Computed values

Compound; Symmetry; System; Theory; Remark; Result; lab value
orthorhombic vanadium pentafluoride (VF5); Pnma; -; RPBE//rev-vdW-DF2; "not checked against measurements; has imaginary modes"; energy of formation -2.6 eV/atom; formation enthalpy = -1481 kJ/mol (orthorhombic)
α-cristobalite SiO2(101) with 4.9 single silanols per nm²; -; etch step (*O)3Si(OH) + HF(g) + HF(g) → (*O)2SiF(OH) + *OH + HF(g) (HF breaking the Si-O back bond, with a second HF as the proton's relay), 1.63 nm² cell; transition-state theory on RPBE//r²SCAN+rVV10; r2SCAN+rVV10 missed its lab check on barriers; "log10 of the rate constant of crossing the barrier in s⁻¹ (from the adsorbed state, 25 °C) -13.0; log10 of the rate constant of crossing the barrier in s⁻¹ (from the adsorbed state, 250 °C) -2.2; log10 of the rate constant of crossing the barrier in s⁻¹ (from the adsorbed state, 600 °C) 3.5"; -
gas-phase dissociation SiHMe(OEt)2 → SiH(OEt)2 + CH3; -; -; r²SCAN-D4//ωB97X-D3(BJ); not checked against measurements; bond dissociation energy at 0 K 3.71 eV; -
Ge(100)-(2×1) with one OH and one H coadsorbed on each dimer in a non-alternating arrangement along the row; -; "C atom (in C9H24HfN3; bonded to 3 H and N; one of 3 alike) of the adsorbed product of the step O-H* + Hf(NEtMe)4 → O-Hf(NEtMe)3* + HNEtMe, adsorbed at an areal density of 0.78/nm²"; r²SCAN ΔSCF on r²SCAN+rVV10 geometries; "its lab check passed, but had no case like this; the product may have lower forms"; core-level C 1s binding energy (from the vacuum level of the adsorbate-free surface, calibrated to one measured line) 290.45 eV; -
*TiF4 + *H → *TiF3 + *HF on the mixed N/Ti-terminated TiN(100) surface; -; -; rev-vdW-DF2; "freeing the products takes more than this barrier; a reactant or product has no intact minimum"; "Ti-F distance in the transition state (breaking bond) 3.72 Å; F-H distance in the transition state (forming bond) 0.99 Å; magnitude of the transition state's imaginary frequency (rigid slab) 67 cm-1; net Bader charge on the adsorbate in the transition state -0.46 e; zero-point correction to the forward barrier 0.08 eV"; -
fourth transition state in the aqueous cleavage of the Si-Si bond of SiH2(OH)-Si(SiH3)2GeH3 (a cluster model of SiGe) by HF2⁻; -; "3 further explicit waters, etchant at 1 mol/L, associative path; at this point: H transfer"; ωB97M-V/SMD//B3LYP-D4; -; "intrinsic atomic orbital charge on the central Si 1.43 e; intrinsic atomic orbital charge on the leaving Si -0.31 e"; -
gaseous SnF2(OH); -; name: difluoro(hydroxo)tin; binary-encounter-Bethe (BEB) theory on Hartree-Fock orbitals with an ωB97M-V threshold; not checked against measurements; "electron-impact ionization rate coefficient (Maxwellian electrons, kT = 2 eV) 5.7e-17 m³/s; electron-impact ionization rate coefficient (Maxwellian electrons, kT = 3 eV) 5.7e-16 m³/s; electron-impact ionization rate coefficient (Maxwellian electrons, kT = 5 eV) 4.8e-15 m³/s; electron-impact ionization rate coefficient (Maxwellian electrons, kT = 10 eV) 3.2e-14 m³/s"; -
OH-terminated m-ZrO2(-111) (4.5 bridging OH nm⁻²); -; "surface Zr atom (bonded to 6 O, and to N of the adsorbate; 1.5 Å below the adsorbate-free surface's top heavy atom; one of 2 alike) beside the adsorbed product of the step O-H* + Zr(NEtMe)4 → O-Zr(NEtMe)3* + HNEtMe, adsorbed at an areal density of 0.75/nm²"; HSE06 ΔSCF on r²SCAN+rVV10 geometries; "its lab check passed, but had no case like this; its calibration, in a metal, may not carry over; the product may have lower forms; less sure for a transition metal in a compound"; core-level Zr 3d5/2 binding energy (from the vacuum level of the adsorbate-free surface, calibrated to one measured line) 186.12 eV; -
reaction Mo(C6H6)2* → Mo(cyclo[CCHCHCHCHCH])(C6H6)* + H* on Mo(110) precovered with 11.4 H per nm²; -; surface cell area 1.75 nm²; harmonic transition-state theory on optB88-vdW//rev-vdW-DF2; "the same calculation in rev-vdW-DF2 missed its lab check on clean surfaces' barriers; the barrier may be too high, as the path starts above the reactants' lowest state; may be too fast, as any rise to the separated fragments isn't counted"; "log10 of the forward rate constant in s⁻¹ (200 °C) 6.2; log10 of the forward rate constant in s⁻¹ (300 °C) 7.3; log10 of the forward rate constant in s⁻¹ (400 °C) 8.1"; -
hexagonal SrPd5; P6/mmm; -; r2SCAN; -; "lattice constant a 5.4112 Å; lattice constant c 4.3923 Å"; a = 5.411, c = 4.416 Å (Cu5Ca type, X-ray diffraction)
wurtzite-type AlN with scandium substituted on 27.1% of the cation sites; -; film orientation (0001), +1% biaxial strain, single quasi-random Al35Sc13N48 supercell, mono-domain; LDA; not checked against measurements; "piezoelectric constant e33 2.89 C/m²; piezoelectric constant e31 -0.78 C/m²; piezoelectric constant e15 -0.22 C/m²; piezoelectric constant e31,f of a clamped film -2.82 C/m²"; -
an isolated pair of neutral Be and Cs atoms; -; lowest electronic state found, relative to the separate atoms; scalar-relativistic MP2; not checked against measurements; "interaction energy (0.9 Å apart) 87.67 eV; interaction energy (1 Å apart) 61.64 eV; interaction energy (1.1 Å apart) 43.59 eV; interaction energy (1.2 Å apart) 30.77 eV; interaction energy (1.3 Å apart) 21.74 eV; interaction energy (1.4 Å apart) 15.45 eV"; -
excess Cu atom in non-crystalline CaMgSi2O6; -; charge state -1, E_F at midgap, averaged over the lowest-energy site of each cell; DD-PBE0 on r²SCAN geometries; "not checked against measurements; a learned potential made the glass"; solution energy (against a free Cu atom) 1.03 eV; -
unmodified anatase TiO2(101); -; "etch step *TiCl3 + HCl(g) → *TiCl3-Cl + H (on 1 O) (HCl splitting its H-Cl bond; once the site has reacted with 3 HCl), 1.16 nm² surface cell"; r²SCAN+rVV10; "the saddle covers only a later part of the step; the saddle may be that of another motion"; "Ti-Cl distance at the transition state (a bond that the reaction forms) 3.74 Å; Cl-H distance at the transition state (a bond that the reaction breaks) 1.29 Å; lower bound on the transition state's imaginary frequency 249 cm-1"; -
amorphous In-Ga-Zn oxide (In:Ga:Zn = 5:1:3); -; "Zn atom (bonded to 4 O; 3.62 Å from the defect) at interstitial H (charge -1; as a hydroxyl; nearest metals Zn at 2.4 Å, Zn at 2.5 Å, In at 2.5 Å, In at 2.9 Å and In at 3.3 Å)"; HSE06 on r²SCAN geometries; "such values missed their lab check; a learned potential made the glass; it may ionize in a larger cell; metals trap two of the electrons, and in HSE06 such forms are almost never as stable as charge +1; includes a lasting rearrangement of the glass"; quadrupole coupling C_Q of ⁶⁷Zn 21.2 MHz; -
β-gallium(III) oxide; C2/m; substitutional Na impurity at the Ga site, energetically preferred configuration in each charge state; HSE06; not checked against measurements; "lowest principal value of the elastic dipole (positive if it expands the crystal) (charge -2, Fermi level at the valence band top) 10.0 eV; middle principal value of the elastic dipole (positive if it expands the crystal) (charge -2, Fermi level at the valence band top) 10.7 eV; highest principal value of the elastic dipole (positive if it expands the crystal) (charge -2, Fermi level at the valence band top) 12.2 eV"; -
aqueous SiHF2-H + H2O reaction (Si-H cleavage); -; 3 additional explicit water molecules, pure water, associative mechanism; ωB97M-V/C-PCM//B3LYP-D4; this method missed its lab check; "Gibbs energy barrier at 25 °C (largest rise from the reactants or any minimum reached first) 75.6 kJ/mol; log10 of the Eyring rate per bond in s⁻¹ (25 °C, in pure water) -0.5"; -
WHF4 → WF4 + H (gas phase); -; -; r²SCAN-D4//ωB97X-D3(BJ); not checked against measurements; bond dissociation energy at 0 K 2.43 eV; -
an isolated pair of neutral Mn and Pb atoms; -; lowest electronic state found, relative to the separate atoms; scalar-relativistic PBE0; not checked against measurements; "interaction energy (0.8 Å apart) 470.9 eV; interaction energy (0.9 Å apart) 294.7 eV"; -
NH2/NH-terminated a-Si3N4 (4.3 NH2 nm⁻², 4.3 NH nm⁻²); -; "surface N atom (bonded to H and Si, and to C of the adsorbate; 0.5 Å below the adsorbate-free surface's top heavy atom) beside reacted 3-hexyne (inserted into a surface Si-N bond), adsorbed at an areal density of 0.86/nm²"; r²SCAN ΔSCF on r²SCAN+rVV10 geometries; "its lab check passed, but had no case like this; one small patch, and a learned potential made the glass; the surface is metastable, as it has a lower form; other products may be lower"; "core-level N 1s binding energy (from the vacuum level of the adsorbate-free surface, calibrated to one measured line) 402.15 eV; core-level N 1s binding-energy shift (relative to the substrate's own line) 1.13 eV; initial-state part of the N 1s shift (relative to the substrate's own line) 0.80 eV; final-state (screening) part of the N 1s shift (relative to the substrate's own line) 0.33 eV"; -
MnP-type NiSi(010) / 4 atomic planes of bcc Ta(110) / bcc W(110) junction; -; lowest layer named first, shared in-plane supercell holding 3:11:12 surface cells, peak strain 0.9%, angle between close-packed rows across the lower interface 7°, across the upper 29°; r2SCAN; "an idealized interface; a lower structure may exist"; "net Bader charge per area of the lower NiSi -5.1 e/nm²; net Bader charge per area of the Ta 7.7 e/nm²; net Bader charge per area of the upper W -2.6 e/nm²"; -
P4mm PbTiO3(001) ferroelectric capacitor with IrO2-terminated SrIrO3(001) top and bottom electrodes in short circuit; -; 17 cation planes with PbO outermost, SrIrO3 (Pm-3m perovskite) strained to the film's in-plane cell, sharp-interface monodomain model; TASK on r²SCAN+rVV10 geometries; "the same calculation in HSE06 missed its lab check; a band edge is near the Fermi level in r2SCAN+rVV10, so carriers may spill into the film"; "electron barrier (interface that the polarization points away from) 1.55 eV; electron barrier (interface that the polarization points toward) 0.31 eV; hole barrier (interface that the polarization points away from) 0.96 eV; hole barrier (interface that the polarization points toward) 2.20 eV"; -
amorphous 2:1:1 indium-gallium-zinc oxide; -; "Ga atom (bonded to 4 O; 3.97 Å from the defect) at an O vacancy holding one H (charge +1; as H on metal; the missing O was bonded to 2 In, 1 Ga and 1 Zn; nearest metals In at 2.1 Å, Zn at 2.2 Å, In at 2.2 Å, Ga at 2.5 Å and Zn at 3.0 Å)"; LAK on r²SCAN geometries; "such values missed their lab check; a learned potential made the glass; the sign means little, as η is near 1"; quadrupole coupling C_Q of ⁷¹Ga 20.2 MHz; -
rhombohedral lithium tantalate (LiTaO3); R3c; LiNbO3-type, equibiaxial tensile strain in the (10-10) plane, relaxed along the plane normal; r2SCAN; past the first instability in r2SCAN; "strain normal to the plane (at 6% biaxial strain) -2.4 %; strain normal to the plane (at 8% biaxial strain) -2.9 %; strain normal to the plane (at 9% biaxial strain) -3.2 %; strain normal to the plane (at 10% biaxial strain) -3.5 %"; -